At the r²SCAN level, Si: the Si(001) surface with 2 Br and 1 H added, and 2 Si removed, structure 0f21bc shows an energy from the start of 0.14 eV.
At the PBEsol level, HfO2: polar orthorhombic HfO2 with 2 O, 1 Zr and 2 H added, and 1 Hf removed, in charge state +2, structure 242953 shows an energy from the start of -0.75 eV.